r2SCAN+rVV10 gives B2 CoGa [Pm-3m] a density of 9.26 g/cm³, an energy above competing phases of -17 meV/atom, a cohesive energy of 4.22 eV/atom and a states at Fermi level of 0.31 per eV per atom.

DFT-r2SCAN predicts that Ba2CO2F4 [#12] has a density of 3.80 g/cm³, an energy above competing phases of 59 meV/atom and a cohesive energy of 5.51 eV/atom.

DFT-r2SCAN predicts that K3U4O12 [#99] has a density of 6.73 g/cm³, an energy above competing phases of 27 meV/atom and a cohesive energy of 6.28 eV/atom.

r2SCAN+rVV10 gives Nb2AsTe2 [#166] a density of 7.37 g/cm³, an energy above competing phases of 26 meV/atom and a cohesive energy of 4.95 eV/atom.

r2SCAN+U+rVV10 gives K3TiCl6 [#14] a density of 2.36 g/cm³ and an energy above competing phases of -37 meV/atom.

r2SCAN+U predicts that dichromium pentoxide [#15] has a density of 3.49 g/cm³ and a states at Fermi level of 0.05 per eV per atom.

DFT-r2SCAN gives K2LiLaBi2 [#115] a density of 4.59 g/cm³, an energy above competing phases of 33 meV/atom and a cohesive energy of 2.74 eV/atom.

r2SCAN+rVV10 predicts that Sc2CF2 [#166] has a density of 3.58 g/cm³, an energy above competing phases of 21 meV/atom and a cohesive energy of 6.29 eV/atom.

r2SCAN+rVV10 gives CsPaSe3 [#194] a density of 5.59 g/cm³, an energy above competing phases of 57 meV/atom and a cohesive energy of 4.73 eV/atom.

r2SCAN+U gives Mn5CrO8 [#12] a density of 4.85 g/cm³ and an energy above competing phases of 12 meV/atom.

DFT-r2SCAN predicts that HgGa2GeP4 [#82] has a density of 5.24 g/cm³ and a cohesive energy of 3.18 eV/atom.

PBE+D3 gives GaSbTe3 [#160] a density of 6.67 g/cm³ and a states at Fermi level of 0.28 per eV per atom.